Computed values

crystal; system; theory; remark; result
the gas-phase ion-pair formation e⁻ + GeH3(OH) → GeH2(OH)⁺ + H⁻ + e⁻; -; r2SCAN-D4//ωB97X-D3(BJ); not checked against measurements; thermochemical threshold energy at 0 K 10.34 eV
AlN(0001) with 0.75 ML NH₂ + 0.25 ML NH₃ on the surface Al atoms; reaction N-H* + HfCp(NMe2)3 → N-Hf(NMe2)3* + CpH (HfCp(NMe2)3 = (cyclopentadienyl)tris(dimethylamido)hafnium), surface cell area 1.00 nm²; r2SCAN+rVV10; "not checked against measurements; other bonds change too; the gaseous product is hardly bound there; the polar slab has an unscreened field"; reaction energy (from the separated reactants to the adsorbed products) 0.74 eV